Q: What does r2SCAN give for AuRe on amorphous ZrO2 (remark: a learned potential made the glass)?
A: The vacuum work function of the separated metal slab is 4.693 eV and the rigid work of separation is 0.614 J/m2.

Task: estimate the r2SCAN result for a-Al$_{2}$O$_{3}$ covered by Ni$_{3}$Sc (remark: a learned potential made the glass).
Answer: vacuum work function of the separated metal slab 3.278 eV and rigid work of separation 2.692 J/m2

Q: What does r2SCAN give for Os3Al on amorphous HfO2 (remark: a learned potential made the glass)?
A: The vacuum work function of the separated metal slab is 4.376 eV and the rigid work of separation is 2.634 J/m2.

Q: What does r2SCAN give for a-HfO$_{2}$ covered by Ru$_{3}$Ti (remark: a learned potential made the glass)?
A: The vacuum work function of the separated metal slab is 4.013 eV and the rigid work of separation is 2.722 J/m2.